First-principles data

tetragonal AlPd3 [I4/mmm] by r2SCAN => volumetric mass density 9.872 g cm⁻³, mean NN distance 2.703 Å, lattice constant a 4.006 Å, lattice parameter c 7.257 Å, mean distance between the palladium site and the 12 closest atoms 2.746 Å